First-principles data

At the PBE0-D3(BJ)//ωB97X-D3(BJ) level, the gas-phase dissociative ionization e⁻ + BCl3(SMe2) → BCl3⁺ + Me2S + 2 e⁻ (remark: not checked against measurements) shows an Eth (thermochemical, 0 K) of 11.98 eV.
According to ωB97M-V//ωB97X-D3(BJ), the gas-phase dissociative electron attachment e⁻ + AlMe2(dmp) → AlMe2 + dmp⁻ (dmp: 3-dimethylaminopropyl) (remark: not checked against measurements) has an Eth (thermochemical, 0 K) of 4.45 eV.
At the PBE0-D3(BJ)//ωB97X-D3(BJ) level, the gas-phase electron-impact dissociative ionization BCl2(O2CH) + e⁻ → Cl⁺ + BCl(O2CH) + 2e⁻ (remark: not checked against measurements) shows an Eth (thermochemical, 0 K) of 17.24 eV.
According to B2GP-PLYP-D3(BJ)//ωB97X-D3(BJ), the gas-phase dissociative electron attachment e⁻ + InMe(OEt) → In(OEt)⁻ + CH3 (remark: not checked against measurements) has an Eth (thermochemical, 0 K) of 0.41 eV.
According to r2SCAN-D4//ωB97X-D3(BJ), the formation of the B(OH)⁺/F⁻ ion pair in electron collisions with free BF(OH) molecules (remark: not checked against measurements) has an Eth (thermochemical, 0 K) of 11.50 eV.
According to ωB97M-V//ωB97X-D3(BJ), the gas-phase dissociative ionization e⁻ + TMDSO → (CH3)2SiHOSi(CH3)2 + H⁺ + 2 e⁻ (parent molecule: 1,1,3,3-tetramethyldisiloxane) (remark: not checked against measurements) has an Eth (thermochemical, 0 K) of 17.52 eV.
At the ωB97M-V//ωB97X-D3(BJ) level, the gas-phase dissociative electron attachment e⁻ + As(NMe2) → As + NMe2⁻ (remark: not checked against measurements; a ground state's spin is unsure) shows an Eth (thermochemical, 0 K) of 1.73 eV.
According to PBE0-D3(BJ)//ωB97X-D3(BJ), the gas-phase electron-impact dissociative ionization e + BBr3(CO) → BBr2(CO)⁺ + Br + 2e (remark: not checked against measurements) has an Eth (thermochemical, 0 K) of 10.65 eV.
According to r2SCAN-D4//ωB97X-D3(BJ), the fragmentation of gaseous Fe(CO)(NO)2 into Fe(CO)(NO) and NO⁻ upon electron capture (remark: not checked against measurements) has an Eth (thermochemical, 0 K) of 2.26 eV.
According to CCSD(T)//ωB97X-D3(BJ), the fragmentation of gaseous C2HCl3 into CCl2 and CHCl⁻ upon electron capture (parent molecule: trichloroethylene) (remark: not checked against measurements) has an Eth (thermochemical, 0 K) of 4.51 eV.
At the ωB97M-V//ωB97X-D3(BJ) level, the gas-phase dissociative ionization e⁻ + GeH3(tBu) → GeH3⁺ + tBu + 2 e⁻ (remark: not checked against measurements) shows an Eth (thermochemical, 0 K) of 10.83 eV.
According to r2SCAN-D4//ωB97X-D3(BJ), the gas-phase ion-pair formation e⁻ + SnMe3(acac) → SnMe2(acac)⁺ + CH3⁻ + e⁻ (acac: acetylacetonato) (remark: not checked against measurements) has an Eth (thermochemical, 0 K) of 7.65 eV.